Calculated properties

When ordered Si₀.₅Ge₀.₅S₂ (P2₁, monoclinic) is calculated with HSEsol, the computed electronic band gap is 3.55 eV.
When double perovskite MnNiO₆Sc₂ is calculated with HSE06 hybrid DFT (remark: not the ground state), the computed electronic band gap is 3.29 eV.
When arsenopyrite-type AsFeTe is calculated with DFT (PBEsol), the computed electronic band gap is 0.62 eV.
We ran HSE06 hybrid DFT on the Al₂CoCuRu₂ (110) surface (P4/mmm, tetragonal) (8.2 Å thick film) and found that its computed electronic band gap is 0.00 eV.
We ran r2SCAN meta-GGA on CaGa₂Pt₂Sc (P-3m1, trigonal) and found that its computed electronic band gap is 0.00 eV.
When the Si₂VZr₂ (100) surface (P4/mbm, tetragonal) (9.9 Å thick film) is calculated with DFT (PBEsol), the computed electronic band gap is 0.00 eV.
We ran rev-vdW-DF2 on the In₃RhSc₃Sn₂ (10-10) surface (P-62m, hexagonal) (12.7 Å thick film) and found that its computed electronic band gap is 0.00 eV.
When GeHfNb₃Si₂V₂ (Amm2, orthorhombic) is calculated with optPBE-vdW, the computed electronic band gap is 0.00 eV.
We ran HISS+SOC on the AgS₄SrTa (100) surface (P2₁/m, monoclinic) (11.8 Å thick film) and found that its computed electronic band gap is 3.00 eV.
When the (010) surface of BaTa2O6 (C2/m) (7.8 Å film) is calculated with HISS+SOC, the computed electronic band gap is 6.04 eV. When bulk BaTa2O6 (orthorhombic) is measured, the band gap is 4.1 eV.
When the (11-20) surface of MnNiF6 (R-3) (9.9 Å film) is calculated with HSE06 hybrid DFT, the computed electronic band gap is 0.46 eV.
When a slab cut parallel to the (101) plane of Al₄Cr (~12 Å slab cut parallel to {215} of the tetragonal parent structure, with In occupying the outermost Al sites) is calculated with HSEsol, the computed electronic band gap is 0.00 eV.